Simulation summary

Q: What does r2SCAN+rVV10 shifted to the HSE06 gap give for Rb2CeI4Cl2 (C2/m)?
A: The calculated onset above band gap is 0.27 eV, the onset of direct absorption at 10 per μm is 2.35 eV, the direct absorption at 589 nm is 0.93 per μm and the efficiency of an ideal solar cell 0.5 μm thick by direct absorption is 17.7 %.

Q: What does r2SCAN+rVV10 shifted to the HSE06 gap give for Tl3La2AcTe6 (C2/m)?
A: The calculated onset above band gap is 1.17 eV, the onset of direct absorption at 10 per μm is 3.14 eV, the direct absorption at 589 nm is 0.00 per μm and the efficiency of an ideal solar cell 0.5 μm thick by direct absorption is 5.0 %.

Task: estimate the r2SCAN shifted to the HSE06 gap result for AgCrHfS₄ (P2/m).
Answer: calculated onset above band gap 0.10 eV, onset of direct absorption at 10 per μm 2.27 eV, direct absorption at 589 nm 6.0 per μm and efficiency of an ideal solar cell 0.5 μm thick by direct absorption 26.0 %

Q: What does r2SCAN+rVV10 shifted to the HSE06 gap give for C16H15IN2 (P-1)?
A: The calculated onset above band gap is 0.04 eV, the onset of direct absorption at 10 per μm is 2.52 eV, the direct absorption at 589 nm is 0.00 per μm and the efficiency of an ideal solar cell 0.5 μm thick by direct absorption is 12.7 %.

Q: What does r2SCAN+rVV10 shifted to the HSE06 gap give for Ba₃Bi₂O (Pbam)?
A: The calculated onset above band gap is 0.42 eV, the onset of direct absorption at 10 per μm is 1.57 eV, the direct absorption at 589 nm is 11 per μm and the efficiency of an ideal solar cell 0.5 μm thick by direct absorption is 14.7 %.

Q: What does r2SCAN+U shifted to the HSE06 gap give for NiP₂O₇ (R3̄)?
A: The calculated onset above band gap is 0.13 eV, the onset of direct absorption at 10 per μm is 2.81 eV, the direct absorption at 589 nm is 0.00 per μm and the efficiency of an ideal solar cell 0.5 μm thick by direct absorption is 7.6 %.

Task: estimate the r2SCAN+rVV10 shifted to the HSE06 gap result for SiTe₂ (P2₁/c).
Answer: calculated onset above band gap 0.45 eV, onset of direct absorption at 10 per μm 2.38 eV, direct absorption at 589 nm 2.7 per μm and efficiency of an ideal solar cell 0.5 μm thick by direct absorption 18.9 %

Task: estimate the r2SCAN+rVV10 shifted to the HSE06 gap result for C₁₆H₂₀INO₂ (P1̄).
Answer: calculated onset above band gap 0.24 eV, onset of direct absorption at 10 per μm 2.70 eV, direct absorption at 589 nm 0.00 per μm and efficiency of an ideal solar cell 0.5 μm thick by direct absorption 10.9 %

Task: estimate the r2SCAN+U shifted to the HSE06 gap result for Ba₇Ca₂Mn₃Cr₂O₂₀ (C2/m).
Answer: calculated onset above band gap 0.07 eV, onset of direct absorption at 10 per μm 4.84 eV, direct absorption at 589 nm 0.00 per μm and efficiency of an ideal solar cell 0.5 μm thick by direct absorption 7.1 %

Q: What does r2SCAN shifted to the HSE06 gap give for PbPdUO₆ (P3̄1c)?
A: The calculated onset above band gap is 0.05 eV, the onset of direct absorption at 10 per μm is 2.55 eV, the direct absorption at 589 nm is 0.00 per μm and the efficiency of an ideal solar cell 0.5 μm thick by direct absorption is 13.4 %.

Q: What does r2SCAN shifted to the HSE06 gap give for Na₂PdC₂ (P3̄m1)?
A: The calculated onset above band gap is 0.42 eV, the onset of direct absorption at 10 per μm is 2.11 eV and the efficiency of an ideal solar cell 0.5 μm thick by direct absorption is 18.1 %.

Q: What does r2SCAN shifted to the HSE06 gap give for Ba₄In₆O₁₃ (Iba2)?
A: The calculated onset above band gap is 1.08 eV, the onset of direct absorption at 10 per μm is 3.73 eV, the direct absorption at 589 nm is 0.00 per μm and the efficiency of an ideal solar cell 0.5 μm thick by direct absorption is 4.7 %.

Task: estimate the r2SCAN shifted to the HSE06 gap result for Mg2OsH4 (Cmcm).
Answer: calculated onset above band gap 0.95 eV, onset of direct absorption at 10 per μm 3.47 eV, direct absorption at 589 nm 0.00 per μm and efficiency of an ideal solar cell 0.5 μm thick by direct absorption 2.3 %

Task: estimate the r2SCAN shifted to the HSE06 gap result for AuGe(PO₄)₂ (C2/m).
Answer: calculated onset above band gap 0.15 eV, onset of direct absorption at 10 per μm 2.27 eV, direct absorption at 589 nm 0.00 per μm and efficiency of an ideal solar cell 0.5 μm thick by direct absorption 13.9 %

Q: What does r2SCAN+U shifted to the HSE06 gap give for Cr₃Ti₄(PO₄)₆ (P1̄)?
A: The calculated onset above band gap is 0.48 eV, the onset of direct absorption at 10 per μm is 5.95 eV, the direct absorption at 589 nm is 0.00 per μm and the efficiency of an ideal solar cell 0.5 μm thick by direct absorption is 3.1 %.

Task: estimate the r2SCAN+rVV10 shifted to the HSE06 gap result for K3PaU2As6 (C2/m).
Answer: calculated onset above band gap 0.37 eV, onset of direct absorption at 10 per μm 1.62 eV, direct absorption at 589 nm 37 per μm and efficiency of an ideal solar cell 0.5 μm thick by direct absorption 22.7 %

Task: estimate the r2SCAN shifted to the HSE06 gap result for Rb4PtO4 (C2/m).
Answer: calculated onset above band gap 0.02 eV, onset of direct absorption at 10 per μm 1.80 eV, direct absorption at 589 nm 2.4 per μm and efficiency of an ideal solar cell 0.5 μm thick by direct absorption 23.8 %

Task: estimate the r2SCAN+rVV10 shifted to the HSE06 gap result for InP₅ (Pmc2₁).
Answer: calculated onset above band gap 0.29 eV, onset of direct absorption at 10 per μm 1.36 eV, direct absorption at 589 nm 37 per μm and efficiency of an ideal solar cell 0.5 μm thick by direct absorption 22.5 %

Task: estimate the r2SCAN+rVV10 shifted to the HSE06 gap result for Cs₂Gd₆N₂Te₇ (C2/m).
Answer: calculated onset above band gap 0.08 eV, onset of direct absorption at 10 per μm 2.74 eV, direct absorption at 589 nm 4.9 per μm and efficiency of an ideal solar cell 0.5 μm thick by direct absorption 27.9 %

Q: What does r2SCAN+rVV10 shifted to the HSE06 gap give for K₂PuBr₂Cl₄ (C2/m)?
A: The calculated onset above band gap is 0.04 eV, the onset of direct absorption at 10 per μm is 3.79 eV, the direct absorption at 589 nm is 0.00 per μm and the efficiency of an ideal solar cell 0.5 μm thick by direct absorption is 7.5 %.

Task: estimate the r2SCAN shifted to the HSE06 gap result for Th₄Cm₃O₁₄ (C2/m).
Answer: calculated onset above band gap 0.12 eV, onset of direct absorption at 10 per μm 2.83 eV, direct absorption at 589 nm 7.0 per μm and efficiency of an ideal solar cell 0.5 μm thick by direct absorption 29.1 %

Task: estimate the r2SCAN+rVV10 shifted to the HSE06 gap result for SrSe₂ (C2/c).
Answer: calculated onset above band gap 0.37 eV, onset of direct absorption at 10 per μm 2.02 eV and efficiency of an ideal solar cell 0.5 μm thick by direct absorption 22.9 %

Task: estimate the r2SCAN shifted to the HSE06 gap result for AgCuHgSiS4 (I-4).
Answer: calculated onset above band gap 0.03 eV, onset of direct absorption at 10 per μm 2.49 eV, direct absorption at 589 nm 5.1 per μm and efficiency of an ideal solar cell 0.5 μm thick by direct absorption 30.5 %

Task: estimate the r2SCAN shifted to the HSE06 gap with spin–orbit coupling result for Ba₃Po₂Se (P3̄m1).
Answer: calculated onset above band gap 0.57 eV, onset of direct absorption at 10 per μm 2.60 eV, direct absorption at 589 nm 4.5 per μm and efficiency of an ideal solar cell 0.5 μm thick by direct absorption 14.9 %